| crystal | space group | system | method | remark | surface energy per unit area [J m⁻²] |
|---|---|---|---|---|---|
| Pu2Rh2In | P4/mbm | (100) surface, 3.7 Å film | DFT (PBEsol) | - | 1.5 |
| tetragonal AuIn8 | I4/mmm, tetragonal | (100) face, 19.6 Å thick layer | DFT (PBEsol) | doubtful: the cells may differ in a second way, such as a distortion that only some of them made, so their differences needn't come from the stated change | 0.5 |
| monoclinic Mn2As2O7 | C2/m, monoclinic | (110) face, 15.7 Å thick layer | BLYP+U | not the ground state; doubtful: it includes the strain energy of another functional's geometry | 0.2 |
| La3Ni2N3P2 | I4/mmm | (100) surface, 5.7 Å film | HSE06 hybrid DFT | doubtful: it includes the strain energy of another functional's geometry | 1.5 |
| tetragonal ZrMnPt2 | I-4m2, tetragonal | (100) face, 3.9 Å thick layer | DFT (PBEsol) | - | 2.1 |
| tetragonal CdSn3Se4 | P4/mmm, tetragonal | (110) face, 14.7 Å thick layer | r2SCAN meta-GGA | - | 0.2 |
| tetragonal PdAsO4 | I4_1md, tetragonal | (110) face, 4.6 Å thick layer | DFT (PBEsol) | - | 0.6 |
| rhombohedral KIrF6 | R-3m, rhombohedral | (11-20) face, 7.6 Å thick layer | HSE06 hybrid DFT | - | 0.1 |